DFT results

Crystal	Space group	Case	Functional	Remark	Result
reaction WBr₂* + H* → WBr* + HBr* on the W(110) surface	-	-	rev-vdW-DF2	this method missed its lab check; probably too high; only an estimate, as no saddle converged	activation energy relative to the separately adsorbed reactants 3.06 eV
hexagonal vanadium disilicide	No. 180	off-center substitutional O at the V site	PBEsol + defect scattering theory	not checked against measurements; only the initial slope, as a whole at.% may add far less	orientationally averaged specific residual resistivity (dilute limit) 71.6 μΩ cm per at.%
Br-loss channel forming Ru(CO)₄⁻ in DEA to gaseous RuBr(CO)₄	-	-	B2GP-PLYP-D3(BJ)//ωB97X-D3(BJ)	not checked against measurements	thermochemical threshold E_th(0 K) 0.25 eV
exit-channel complex of the protolysis Pt(CH₂CHCH₂)₂(g) + N₂H₄(g) → Pt(CH₂CHCH₂)(NH₂NH)(g) + CH₃CHCH₂(g)	-	spin multiplicity 1	PW6B95-D3(BJ)//ωB97X-D3(BJ)	not checked against measurements	H(298 K) − ΣH(free reactants, 298 K) 7.4 kJ mol⁻¹
cubic hafnium carbide	No. 225	Cu incorporated on the C sublattice (Cu_C)	PBEsol on r2SCAN geometries	not checked against measurements	solution energy of Cu relative to bulk Cu and diamond 3.33 eV
gaseous carbon dioxide (CO2)	-	C atom (bonded to 2 O), molecule in isolation	PBEsol ΔSCF on r2SCAN+rVV10 geometries	-	C 1s binding energy (referenced to the vacuum level, calibrated to one measured line) 297.38 eV; C 1s binding energy shift relative to C bonded to 4 H in gas-phase CH₄ 6.54 eV
Mo((CH3)3CN)(N(CH3)2)2 adsorbed on Mo(110) precovered with 9.1 O per nm²	-	1.75 nm² cell	r2SCAN+rVV10//rev-vdW-DF2	the same calculation in rev-vdW-DF2 missed its lab check on clean surfaces	energy of formation from Mo(s), CH₄(g), NH₃(g) and H₂(g) 4.78 eV; change in adsorption energy relative to the clean surface (positive = weaker binding) 0.74 eV
bare NiSi (010) substrate (Pnma axes, b < a, c)	-	surface Ni atom (bonded to 4 Si, and to Cl and Mo of the adsorbate; 0.4 Å above the adsorbate-free surface's top heavy atom) beside intact adsorbed MoO2Cl2, θ = 0.89 nm⁻²	RPBE ΔSCF on r2SCAN+rVV10 geometries	its lab check passed, but had no case like this; the thin slab distorts; the surface is metastable, as it has a lower form; its calibration, in a metal, may not carry over	Ni 2p3/2 BE (vs. E_F, one-point calibration to experiment) 852.87 eV
Hf₀.₇₅Zr₀.₂₅O₂:La (6.25 cat%) in the monoclinic P21/c phase with compensating V_O on 1.56% of sites	-	zero stress, one Hf₂₃Zr₇La₂O₆₃ special quasirandom structure (SQS)	r2SCAN+rVV10	not checked against measurements	tr(ε_∞)/3 4.65
methylated amorphous SiO₂ with 2.8 Si-CH₃/nm² and 1.4 OH/nm² (model of SiOCH)	-	reaction Ru(tmm)(CO)3 → Ru(tmm)(CO)2* + CO (Ru(tmm)(CO)3 = tricarbonyl(trimethylenemethane)ruthenium) at a full inhibitor layer of butylphosphonic acid (bound by BuPO3H2 + OH* → PC4H10O3* + H2O; 0.7 per nm²), 1.45 nm² supercell, gas pressure 10 Pa	transition-state theory on rev-vdW-DF2//r2SCAN+rVV10	not checked against measurements; one patch of a glass that a learned potential made; the slab may have a lower form; with estimated vibrations	log₁₀ of the net reaction rate per surface site (s⁻¹) at 150 °C, side reactions ignored -18.0; log₁₀ of the net reaction rate per surface site (s⁻¹) at 250 °C, side reactions ignored -14.7; log₁₀ of the net reaction rate per surface site (s⁻¹) at 350 °C, side reactions ignored -12.4
complex of one oxygen vacancy and 2 fluorine atoms near the a-Al₂O₃/a-InGaZnO₄ interface	-	in the amorphous Al₂O₃, 1.2 Å away from interface 1	HISS	one site in one model; includes a wider rearrangement of the stack; a lower structure may be missing; not checked against measurements	energy required to remove 2 F as free atoms, with E_F at the VBM of amorphous InGaZnO₄ 2.25 eV; binding energy of 2 F relative to free atoms (positive = bound), with the Fermi level at midgap of amorphous InGaZnO₄ 5.80 eV; binding energy against dissociation into 2 free F atoms (positive = bound), at E_F = E_C of amorphous InGaZnO₄ 9.35 eV
bare (111) face of copper	-	tricarbonyl(trimethylenemethane)ruthenium adsorbed on a full inhibitor layer of ethanol (bound by EtOH → C2H5O* + ½ H2; 4.7 per nm²), less one molecule per cell,, simulation cell cross-section 1.48 nm²	optB88-vdW//r2SCAN+rVV10	not checked against measurements; the inhibitors move aside, over an unknown barrier	adsorption energy for molecular (undissociated) adsorption, negative if favourable -0.76 eV
gaseous ReBr3	-	name: rhenium tribromide	ωB97X-D3(BJ)	-	ZPE 0.062 eV
4H-SiC(0001), with one H on each top Si atom, after adsorbing 6.1 O per nm²	-	0.98 nm^2 surface supercell	r2SCAN+rVV10	a rebuilt layer, which a real surface needn't reach; on the hexagonally stacked one of this polytype's two terraces; this coverage is unstable against its neighbours, or a lower structure was missed; this method missed its lab check on level shifts	highest occupied energy level in the top half of the slab with respect to vacuum -4.56 eV; vacuum-referenced CBM projected on the upper half of the slab -1.85 eV
bare (0001) face of ruthenium	-	(cyclopentadienyl)tris(dimethylamido)hafnium adsorbed on a full inhibitor layer of HCOOH (bound by HCOOH → CHO2* + ½ H2; 7.6 per nm²), 1.57 nm² supercell, gas pressure 10 Pa	transition-state theory on optB88-vdW//r2SCAN+rVV10	not checked against measurements; with estimated vibrations	log10 θ_eq of the intact molecule at 250 °C, neglecting reactions -4.3
OH/NH-covered β-Si₃N₄(0001), with 6.0 OH nm⁻² and 6.0 NH nm⁻²	-	reaction O-H* + Hf(NMe2)4 → O-Hf(NMe2)3* + HNMe2 (Hf(NMe2)4 = tetrakis(dimethylamido)hafnium), simulation cell cross-section 1.50 nm²	r2SCAN+rVV10	the slab has a lower form	d_TS(H–N) of the bond formed in the reaction 1.34 Å; d_TS(Hf–O) of the bond formed in the reaction 3.83 Å; O–H separation at the saddle point for the bond that breaks 1.16 Å; Hf–N separation at the saddle point for the bond that breaks 2.14 Å; lower limit of the transition-state imaginary frequency 359 1/cm; zero-point correction to the activation energy measured from the separated reactants -0.04 eV
amorphous indium gallium zinc oxide with an atomic ratio of In:Ga:Zn = 3:1:1	-	O atom (bonded to 2 In and 2 Zn; 2.54 Å from the defect) at an O vacancy (charge 0; the missing O was bonded to 2 In and 1 Zn; nearest metals In at 1.3 Å, In at 2.2 Å, Zn at 2.8 Å, Ga at 3.2 Å and In at 3.5 Å)	r2SCAN	not checked against measurements; a learned potential made the glass; includes a lasting rearrangement of the glass; with the core hole its sign may differ	ΔE_B(O 1s, initial state) with respect to the pristine-film O average 0.44 eV; O 1s binding energy shift in the initial-state approximation, relative to the same atom without the defect 0.54 eV
silicon	-	substitutional Zn (Zn_Si), lowest formation energy configuration for each q	DD-r2SCAN	the spin is unsure	lowest principal elastic dipole moment at charge 0 (positive sign: defect expands the lattice) -1.1 eV; second-largest principal component of the elastic dipole tensor for charge state 0 (positive if the defect expands the lattice) -1.1 eV; P_1 in the 0 charge state (elastic dipole principal values ordered P_1 ≥ P_2 ≥ P_3, positive for dilatation of the crystal) 7.0 eV
clean (110) face of SnO₂ in the tetragonal rutile structure	-	etch step Cl2(g) → Cl (on 1 O) + Cl (on 1 Sn) (Cl2 breaking its Cl-Cl bond), supercell cross-section 1.29 nm²	r2SCAN+rVV10	sensitive to the slab's thickness	TS bond distance of the Cl–Cl bond cleaved in the reaction 2.19 Å
baddeleyite-type hafnia	-	C incorporated on the O sublattice next to Li in an interstitial position (C_O–Liᵢ), lowest formation energy configuration for each q	HSE06	not checked against measurements	minimum principal component of the elastic dipole tensor, charge state +1, Fermi level at the valence band maximum (positive for expansion) 1.8 eV; median eigenvalue of P_ij for q = +1 and E_F = E_v (positive = lattice expansion) 13.1 eV; maximum eigenvalue of the elastic dipole tensor P_ij for q = +1 and E_F = E_VBM (positive = expansive) 22.1 eV
rocksalt MgO with 4 Mg replaced by Be in a supercell of 16 formula units	-	(001)-oriented film, 0% biaxial epitaxial strain, one SQS supercell, P1 symmetry, a_pc ≤ b_pc	PBEsol	not checked against measurements	cell parameter a 4.163 Å; unit cell parameter b 4.168 Å; c-axis length 4.197 Å; unit-cell volume per formula unit (V/Z) 18.19 Å³; maximum lattice angle deviation from 90° 1.4 °
bare amorphous InGaZnO4	-	C atom (bonded to 3 H and C; one of 2 alike) of intact adsorbed iPrOH, coverage 0.86 per nm²	r2SCAN+rVV10	one small patch, and a learned potential made the glass	min. C-H bond distance 1.09 Å; maximum bond distance r_max(C–H) 1.10 Å; d(C–C) 1.51 Å; vertical offset Δz from the highest non-H atom of the pre-adsorption surface 1.4 Å
CH₃CHO/Ir(111)	-	-	optB88-vdW//rev-vdW-DF2	the same calculation in rev-vdW-DF2 missed its lab check on binding energies	harmonic-oscillator adsorption free energy at 10 Pa, 200 °C 0.49 eV; harmonic-oscillator adsorption free energy at 10 Pa, 300 °C 0.77 eV; harmonic-oscillator adsorption free energy at 10 Pa, 400 °C 1.05 eV
gas-phase reaction Zr(OiPr)4 + H2O → Zr(OH)(OiPr)3 + iPrOH	-	-	transition-state theory on PBE0-D3(BJ)	not checked against measurements; the saddle lies below the separated products; a structure keeps a stray imaginary mode; the reactants first form a complex; the barrier from the reactants' complex may be much higher	log10 of the rate per molecule in s⁻¹ at a co-reactant partial pressure of 100 Pa and 200 °C 1.5; log10 of the rate per molecule in s⁻¹ at a co-reactant partial pressure of 100 Pa and 300 °C 1.3; log10 of the rate per molecule in s⁻¹ at a co-reactant partial pressure of 100 Pa and 400 °C 1.2
Ti(HI)N adsorbed on the N/Ti-terminated TiN(100) surface	-	-	r2SCAN+rVV10//rev-vdW-DF2	the same calculation in rev-vdW-DF2 missed its lab check	energy of formation from Ti(s), HI(g), NH₃(g) and H₂(g) 0.22 eV
antiperovskite La₃PbC	-	r2SCAN-optimized geometry	PBEsol + Boltzmann transport with a constant mean free path	the same calculation in r2SCAN missed its lab check	1/(e·abs(mean R_H)) at 295 K 0.829 ×10²² cm⁻³; μ_Hall/ℓ (T = 295 K, MFP ℓ in nm) 2.93 cm2/V·s
isolated neutral Ni–Ag diatomic system	-	zero of energy at infinitely separated atoms, lowest electronic state obtained	scalar-relativistic Hartree-Fock	not checked against measurements	interatomic potential at 1.3 Å 40.46 eV; interatomic potential at 1.4 Å 26.61 eV; interatomic potential at 1.5 Å 17.66 eV; interatomic potential at 1.6 Å 11.74 eV; interatomic potential at 1.8 Å 5.097 eV; interatomic potential at 2 Å 2.121 eV
the reaction Al(Me-amd)I2* → Al(Me-amd)I* + I* on Al/Ni-terminated NiAl(110)	-	Me-amd: N,N'-dimethylacetamidinate	harmonic transition-state theory on rev-vdW-DF2	this method missed its lab check on barriers; an earlier saddle may be higher	log10 of the reverse rate coefficient in s⁻¹ per surface site at 300 °C, for unit coverages of the reacting species 8.4; log10 of the reaction probability per incident gas molecule at 300 °C 0.0
amorphous indium gallium zinc oxide with an atomic ratio of In:Ga:Zn = 1:1:2	-	O atom (bonded to 1 In, 1 Ga and 2 Zn; 3.35 Å from the defect) at an O vacancy (charge 0; the missing O was bonded to 1 Ga and 3 Zn; nearest metals Ga at 1.4 Å, Zn at 1.7 Å, Zn at 2.0 Å, Zn at 2.2 Å and In at 2.9 Å)	HSE06 on r2SCAN geometries	such values missed their lab check; a learned potential made the glass	oxygen-17 quadrupolar coupling C_Q 1.84 MHz
amorphous indium gallium zinc oxide with an atomic ratio of In:Ga:Zn = 5:1:3	-	Zn atom (bonded to 4 O at 1.95 to 2.17 Å), melt-quench model no. 4, without defects	r2SCAN	such values missed their lab check; a learned potential made the glass	⁶⁷Zn quadrupolar coupling constant C_Q 29.3 MHz; quadrupolar asymmetry 0.45
unsupported (011) nanosheet comprising 4 cationic layers of orthorhombic Pca21-ZrO₂	-	polar axis along c, clean surfaces, labeled by the as-cut polarization	HSE06 on r2SCAN+rVV10 geometries	not checked against measurements	bulk energy of the parent phase with respect to monoclinic P21/c bulk 62.7 meV per cation
acid hydrolysis of the Sc–N bond in the ScN cluster model Sc(OH)₂(H₂O)-NHSc(OH)₂(H₂O) by aqueous H₃O⁺	-	3 extra explicit H2O, [etchant] = 1 M, hydrolysis pathway	PBE0-D3(BJ)/SMD//B3LYP-D4	this method missed its lab check; includes the metal's uptake of water; the metal may hold too few waters; forms with a further bridge, which can be much lower, were left out	free energy of the pre-reaction complex with respect to the isolated reactants at 25 °C -91.1 kJ mol⁻¹; Gibbs energy of the transition state relative to the separated reactants (Sc-N breaks and H transfer, 25 °C) -38.8 kJ/mol; ΔG(separated reactants → product complex) at 25 °C -138.1 kJ mol⁻¹